Simulation summary

Within DFT (PBEsol), Si2 Ta1 Zr2 (P4/mbm) (remark: doubtful: the average over energy may be far from the value at the Fermi level itself, and can even change the other way) is found to have a density of states within about 0.4 eV of the Fermi level of 0.470 states/eV per atom.